Simulation summary

Crystal	Case	Theory	Remark	Result
a 2-atom Rh cluster on Ge(100)-(2×1), with one H on each dimer atom	lowest form found, including any reaction with the surface	r²SCAN+rVV10	this method missed its lab check; an atom lies within the surface; the lowest form lies wholly beneath the top layer; it reacts with the surface, and a lower structure may well be missing	binding energy per atom against isolated adatoms (positive if bound) 0.96 eV; energy per atom relative to the bulk metal 0.84 eV
polar orthorhombic (Pca21) Hf0.5Zr0.5O2 with Sc on 9.38% of the cation sites and P on 9.38% of the cation sites	cell and ions relaxed to zero stress, single Hf13Zr13Sc3P3O64 SQS cell, single-domain state, 1 along the long axis, 3 along P measured from the fluorite phase	DFT-LDA	not checked against measurements	piezoelectric constant d33 0.6 pm/V; piezoelectric constant d31 -1.3 pm/V; piezoelectric constant d32 -3.3 pm/V; piezoelectric constant d15 0.5 pm/V; piezoelectric constant d24 11.6 pm/V; piezoelectric constant d33,f of a clamped film (along c) -1.19 pm/V
amorphous In-Zn mixed oxide with a molar In-to-Zn ratio of 2:1	O atom (bonded to 3 In and 1 Zn; 3.17 Å from the defect) at an O vacancy holding two H (charge +2; as one H on metal and a hydroxyl; the missing O was bonded to 1 In and 2 Zn; nearest metals Zn at 1.7 Å, In at 2.1 Å, Zn at 2.5 Å, In at 3.4 Å and In at 3.5 Å)	r2SCAN meta-GGA	such values missed their lab check; a learned potential made the glass	quadrupole coupling C_Q of ¹⁷O 2.79 MHz; field-gradient asymmetry η 0.68
amorphous In-Ga-Zn oxide (In:Ga:Zn = 1:1:4)	Zn atom (bonded to 4 O; 3.31 Å from the defect) at an O vacancy holding one H (charge -1; as H on metal; the missing O was bonded to 1 In and 2 Zn; nearest metals Zn at 1.6 Å, Zn at 1.8 Å, In at 1.8 Å, Zn at 2.8 Å and In at 2.9 Å)	r2SCAN meta-GGA	such values missed their lab check; a learned potential made the glass; metals trap two of the electrons, and in HSE06 such forms are almost never as stable as charge +1	quadrupole coupling C_Q of ⁶⁷Zn -23.4 MHz; field-gradient asymmetry η 0.80